DFT results

According to HSE06 ΔSCF on r²SCAN+rVV10 geometries, a Hf atom (in C3H9HfO3; bonded to 3 O, and to 3 O of the surface) of the adsorbed product of the step O-H* + Hf(OMe)4 → O-Hf(OMe)3* + MeOH on α-Al₂O₃ (0001) (hydroxylated, bridging OH: 15.3 nm⁻²) (at a coverage of 0.73/nm²) (remark: not checked against measurements; the product may have lower forms; less sure for a transition metal in a compound) has a core-level Hf 4f7/2 binding-energy shift (relative to Hf bonded to 4 O in gaseous Hf(OMe)4) of -1.62 eV.

At the r²SCAN ΔSCF on r²SCAN+rVV10 geometries level, a surface Hf atom (bonded to 6 O, and to N of the adsorbate; 1.5 Å below the adsorbate-free surface's top heavy atom) beside intact adsorbed SiMe2(NMe2)2 on hydroxylated (1̄11) face of monoclinic-phase HfO₂ bearing 2.3 terminal and 2.3 bridging OH groups per square nanometer (at a coverage of 0.76/nm²) (remark: its lab check passed, but had no case like this; less sure for a transition metal in a compound) shows a XPS chemical shift of Hf 4f7/2 from the substrate component of 0.24 eV, an initial-state contribution to the Hf 4f7/2 core-level shift relative to the substrate peak of 0.23 eV and a final-state term of ΔEB(Hf 4f7/2) relative to the substrate peak of 0.01 eV.

At the PBEsol ΔSCF on r²SCAN+rVV10 geometries level, a Hf atom (in C12H34HfN4; bonded to 4 N, and to O of the surface) of reacted Hf(NEtMe)4 (turned into C12H34HfN4 (with H2 from the slab, on O)) on α-cristobalite SiO₂(101) surface with 4.9 single silanol groups per nm² (at a coverage of 0.61/nm²) (remark: not checked against measurements; other products may be lower; less sure for a transition metal in a compound) shows a Hf 4f7/2 core-level shift with respect to Hf bound to 4 N in gas-phase TEMAH of 1.69 eV.

At the PBEsol ΔSCF on r²SCAN+rVV10 geometries level, a Hf atom (bonded to 4 I, and to 3 Ru of the surface) of intact adsorbed HfI4 on clean Ru(0001) (at a coverage of 0.99/nm²) (remark: not checked against measurements; partly dissociated, with a bond stretched by over 18%; less sure for a transition metal in a compound) shows a hafnium 4f7/2 core-electron binding energy shift (ΔCEBE) from Hf bonded to 4 I in gaseous HfI₄, after addition of the work function of the surface without adsorbate of -2.78 eV.